With HSE06, we obtain for the V_C–V_C complex in 4H-SiC (4H polytype, charge +1, spin 1/2, on the hexagonal site of C and the quasi-cubic site of C, about Cs symmetry, nucleus: Si with 4 C at 1.88 to 1.92 Å, 3.09 Å from the atom with the most spin, mean of 2 alike) a spin-up minus spin-down electron count in the atom's Voronoi cell of 0.006 electrons, a local p-channel spin population (PAW-sphere projection) of 0.002 electrons and a d-projected spin magnetization within the atom's PAW sphere of 0.001 electrons.
Calculations on the In_Si–Al_Si complex in Si (charge -1, spin 1/2, about C3v symmetry, nucleus: Si with 3 Si at 2.33 to 2.34 Å and 1 In at 2.52 Å, 4.17 Å from the atom with the most spin, mean of 3 alike) with DD-PBE0 on HSE06 geometries yield a spin-up minus spin-down electron count in the atom's Voronoi cell of 0.033 electrons.